cobalt monoboride (CoB) (space group Pnma, orthorhombic), (210) slab by PET-MAD, on structures that it relaxed and DFT didn't (remark: on (210), next to B and Co) => MLIP energy of adjacent coadsorbed H2 fragments (MLIP-relaxed structures) -0.80 eV
TiNb2O4 (space group P1, triclinic) by r2SCAN+U => mass density 5.86 g/cm³, formation energy ΔE_cp relative to the most competing phases 45 meV/atom, density of states at the Fermi level 0.15 per eV per atom
Nd2Zr3N3 (space group P4/mmm) by r²SCAN => heat of formation -1.15 eV/atom
Ba2Y2S5 (space group P21/m, monoclinic) by HSE06 => heat of formation -2.34 eV/atom
CuAu-ordered copper gallium diselenide by r²SCAN => heat of formation -0.56 eV/atom; vs measured: CuGaSe2 (I-42d): formation enthalpy = -316.6 kJ/mol
MgTi2CN2 (space group P-3m1, trigonal), (01-12) slab by GGA-PBEsol => surface energy 1.41 J/m^2
LuAlB2O6 (space group C2/c, monoclinic) by r²SCAN => elastic shear modulus 151 GPa, E 373 GPa
RbVO2 (space group Ima2, orthorhombic) by r2SCAN+U (remark: not an altermagnet) => maximum spin polarization of the current over all directions 0.00 %, largest altermagnetic band splitting 0.00 eV, avg. altermagnetic splitting ΔE_avg 0.000 eV